First-principles data

At the r²SCAN+rVV10 level, the (100) surface of CaPdMnGe2 (I-4m2) (4.1 Å film) (remark: doubtful: it includes the strain energy of another functional's geometry) shows a surface energy of 1.3 J/m².
At the HISS level, the (100) surface of ZrGaSe (P4/nmm) (9.1 Å film) (remark: doubtful: it includes the strain energy of another functional's geometry) shows a surface energy of 1.5 J/m².
According to MACE-MPA-0 (machine-learned potential), the (10-10) surface of MgYPd4Sn2 (R-3m) (4.0 Å film) has a surface energy of 1.0 J/m².
At the MACE-MPA-0 (machine-learned potential) level, a (110)-oriented surface of GaZr3N (Cmcm, no. 63) (thickness t = 6.4 Å) shows a surface energy of 1.9 J/m².
According to DFT-PBEsol, the (110) surface of La2NiGa6 (Fm-3m) (12.5 Å film) has a surface energy of 1.2 J/m².
According to r²SCAN+SOC, the (11-20) surface of RhPd (P3m1) (5.4 Å film) (remark: doubtful: it includes the strain energy of another functional's geometry) has a surface energy of 2.2 J/m².
At the MACE-MPA-0 (machine-learned potential) level, a (100)-oriented surface of Ni2Pd (Immm, no. 71) (thickness t = 3.9 Å) shows a surface energy of 1.9 J/m².
According to r²SCAN+D3(BJ)-ATM, a (100)-oriented surface of Zn2CuAu (Pmmn, no. 59) (thickness t = 8.8 Å) (remark: doubtful: it includes the strain energy of another functional's geometry) has a surface energy of 1.2 J/m².
According to PET-MAD-S 1.6 (machine-learned potential), a (001)-oriented surface of RhV4 (C2/m, no. 12) (thickness t = 10.5 Å) has a surface energy of 2.8 J/m².
According to vdW-DF-cx, a (100)-oriented surface of ordered Cd0.2Hg0.6Zn0.2Te (Imm2, no. 44) (thickness t = 6.8 Å) (remark: doubtful: it includes the strain energy of another functional's geometry) has a surface energy of 0.3 J/m².
According to PET-MAD-S 1.6 (machine-learned potential), the (110) surface of Ra2TlTaO6 (Fm-3m) (12.0 Å film) has a surface energy of 1.0 J/m².
According to MACE-MPA-0 (machine-learned potential), a (11-20)-oriented surface of RhBaTeO6 (P312, no. 149) (thickness t = 7.8 Å) has a surface energy of 1.0 J/m².